Simulation summary

r²SCAN run on rhombohedral Na2Sn(BO3)2 (R-3, #148) finished: elastic tensor component C11 = 229 GPa, elastic tensor component C12 = 52.6 GPa, elastic tensor component C13 = 46.6 GPa, elastic tensor component C33 = 130 GPa, elastic tensor component C44 = 29.0 GPa, elastic tensor component C14 = -13.8 GPa
r2SCAN+rVV10 run on tetragonal K3NaSn3Se8 (P4/nbm, #125) finished: ΔE_hull = 0.0 meV per atom, cohesive energy (E_coh) = 3.32 eV/atom, crystallographic density D_x = 4.17 g/cm3, formation enthalpy with spin-orbit coupling = -0.919 eV/atom [experiment: K3NaSn3Se8 (tetragonal): density 4.155 g/cm³ (X-ray density)]
r²SCAN run on LaYPS (R3m) finished: reflectivity at 450 nm = 27 %, reflectivity at 550 nm = 19 %, reflectivity at 633 nm = 8 %, reflectivity at 650 nm = 6 %
r2SCAN+rVV10 run on monoclinic Mn2TeS6 (C2/m, #12) finished: antiferromagnetic-to-paramagnetic transition temperature = 152 K, magnetic transition temperature from mean-field theory (MFT) = 306 K, Weiss temperature = 115 K, width of the magnon spectrum = 73 meV, maximum magnon velocity = 17 km/s
r²SCAN run on rhombohedral PdGa12Al6 (R-3, #148) finished: V_zz at the Pd nucleus = 1.74 ×10²¹ V/m², EFG asymmetry (Pd) = 0.00, magnitude of C_Q(Pd) = 27.7 MHz, highest Pd NQR frequency = 8.32 MHz, V_zz at the Al nucleus = 1.52 ×10²¹ V/m², EFG asymmetry (Al) = 0.62
r²SCAN run on monoclinic Mg3Au4Zn2 (C2/m, #12) finished: optical dielectric constant (real part, 633 nm) = -22, imaginary relative permittivity (2nk) at 633 nm = 16
r²SCAN run on rhombohedral CdUO4 finished: V_zz at the Cd nucleus = -1.17 ×10²¹ V/m², EFG asymmetry (Cd) = 0.00, V_zz at the U nucleus = 23.7 ×10²¹ V/m², EFG asymmetry (U) = 0.00
r²SCAN run on orthorhombic LaMgB3O7 (Cmme, #67) finished: effective mass of electrons along the crystallographic c axis = 1.2 m₀, effective electron mass in the b direction = 9.4 m₀, m_e*[100] = 19 m₀
r²SCAN run on trigonal CaAlIrO6 (P-31c, #163), Ir-193 Mossbauer data finished: Ir Mössbauer shift δ (w.r.t. Ir metal) = 1.52 mm/s
r²SCAN run on Ce2RhSi3 (P6/mmm) finished: Ce 5d orbital occupancy per atom = 2.3, occupied Ce 5d band center relative to the Fermi level = -2.54 eV, Ce 4f orbital occupancy per atom = 1.1, occupied Ce 4f band center relative to the Fermi level = -0.45 eV, Rh 4d orbital occupancy per atom = 8.4, occupied Rh 4d band center relative to the Fermi level = -2.76 eV
r²SCAN run on monoclinic Ag4In5 (C2/m, #12) finished: reflectivity at 450 nm = 82 %, reflectivity at 550 nm = 81 %, reflectivity at 633 nm = 80 %, reflectivity at 650 nm = 80 %
r²SCAN run on LaRhIrP2 (P4/nmm) finished: abs. cross section per particle volume (small sphere in water, 400–700 nm) = 15 μm²/μm³, abs. cross section per particle volume (small sphere in water, 700–1350 nm) = 6.7 μm²/μm³
r²SCAN run on monoclinic Tl2PuO2F4 (C2/m, #12) finished: volume per atom = 17.7 Å3/atom
r2SCAN shifted to the HSE06 gap run on Tl2HgSiF6 (C2/m) finished: n(589 nm, E ⊥ ab) = 1.85, index of refraction for b-polarized light (589 nm) = 1.98, refractive index n along [100] at λ = 589 nm = 2.04
r²SCAN run on Li4Sn3O8 (R-3m) finished: mean Bader charge on lithium atoms = 0.90 e, mean Bader charge on tin atoms = 2.50 e, mean Bader charge on oxygen atoms = -1.39 e
r²SCAN run on rhombohedral LiLa2Al3 (R-3m, #166) finished: reflectivity at 450 nm = 63 %, reflectivity at 550 nm = 65 %, reflectivity at 633 nm = 62 %, reflectivity at 650 nm = 61 %
r²SCAN run on orthorhombic ZnBeS2 (Pmc2_1, #26) finished: mean Bader basin volume V_Bader of Zn = 12.7 Å3, mean Bader basin volume V_Bader of Be = 2.1 Å3, mean Bader basin volume V_Bader of S = 26.4 Å3
HSE06 run on CaPu4O12 (C2/m) finished: calculated VBM–CBM gap = 2.11 eV
r²SCAN run on orthorhombic SrCa10Mg2 (Fmmm, #69) finished: magnitude of C_Q(Mg) = 3.52 MHz, highest Mg NQR frequency = 1.05 MHz
r2SCAN+rVV10 run on monoclinic Ba3YSb3 (C2/c, #15) finished: electron effective mass m* parallel to the reciprocal axis a* = 0.26 m₀, effective mass of electrons along the crystallographic c axis = 0.70 m₀, effective electron mass in the b direction = 1.8 m₀
r²SCAN run on hexagonal NbPtGa (P-6m2, #187) finished: volume per atom = 15.7 Å3/atom
r2SCAN+U shifted to the HSE06 gap run on orthorhombic NiP2TeO9 (Pnma, #62) finished: refractive index extrapolated to infinite wavelength = 1.70, ε_∞ = 2.89, refractive index at 589 nm = 1.73, Δn (long-wavelength limit) = 0.048, Δn(589 nm) = 0.048, reciprocal dispersive power = 35
r²SCAN run on rhombohedral Ba2Pd6SnAs (R-3m, #166) finished: absorptive part ε_2 of the interband dielectric function averaged from 800 to 2500 nm = 23
r²SCAN run on tetragonal ordered Ta2.5Nb0.5Mo2 (P4/mmm, #123) finished: CIE 1976 lightness = 77, a* = 3, CIELAB b* (+ yellow, − blue) = 1, metric chroma C*_ab = 3